* CuPdS2 (space group Pmna): r²SCAN V/N 18 A^3/atom